Simulation summary

AlInAs2(100) [zincblende (110)]/rhombohedral InSe(0001) by r2SCAN+rVV10 -> work of separation 0.208 J/m2, minimum interfacial distance 3.42 Å, interface dipole Δ 0.00161 eV
Al(111)/Nb2AlC(0001) by r2SCAN+rVV10 -> work of separation 4.04 J/m2, minimum interfacial distance 2.64 Å, V_CPD -0.764 eV
In(101)/Cu3TaSe4(110) by r2SCAN+rVV10 (remark: this method failed a lab check: work of separation) -> work of separation 0.763 J/m2
P63/mcm Hf5Ge3(10-10) on F-43m AlP(110) by r2SCAN+rVV10 with HSE06 band edges (remark: this method failed a lab check: a barrier's change between two metals on one substrate) -> n-type Schottky barrier height 0.677 eV, p-type Schottky barrier height 1.59 eV
IrGe(001)/cubic ZnS(100) by r2SCAN+rVV10 (remark: this method failed a lab check: work of separation) -> work of separation 1.23 J/m2
vertical PtO2/WSeS heterostructure of monolayers by HSE06 with r2SCAN's spin-orbit shift -> theoretical band gap Eg of the bottom layer 1.90 eV, theoretical band gap Eg of the top layer 3.43 eV
film of tetragonal ZrO2(001) on HfSe3(001) by r2SCAN+rVV10 with HSE06 band edges -> ΔEv (film relative to the substrate) -2.29 eV, ΔEc (film relative to the substrate) 2.58 eV
ZrC(100)/ZnSe(110) contact by r2SCAN+rVV10 with HSE06 band edges (remark: this method failed a lab check: a barrier's change between two metals on one substrate) -> n-type Schottky barrier height 0.811 eV, p-type Schottky barrier height 1.53 eV
MgF2(100)/CaCrO4(100) by r2SCAN+rVV10 -> work of separation 0.383 J/m2, minimum interfacial distance 2.04 Å, interface dipole Δ 0.413 eV
Ni9AlGe2 (P4/mmm) by DFT-r2SCAN (remark: the magnetic order is undecided) -> maximum atomic magnetic moment μ_max 0.36 μB, μ_0M_s 0.13 T, abs(P(EF)) 74 %, FM stabilisation energy against the most favourable competing order 1 meV per magnetic atom
Pm-3m HoRh(100) on P42/mnm GeO2(100) by r2SCAN+rVV10 -> minimum interfacial distance 2.13 Å, interface dipole Δ -1.62 eV
AuSn(10-10)/NaBr(100), lattice match 2 by r2SCAN+rVV10 -> minimum interfacial distance 3.14 Å, interface dipole Δ 0.644 eV